We ran r2SCAN on orthorhombic Ca6ZrO8 (space group Fmmm, #69) and found that its volume is 14.2 Å³ per atom.
We ran r2SCAN+rVV10 on triclinic Cs2Sc4S5 (space group P-1, #2) and found that its magnetic moment is 0.00 μB per atom.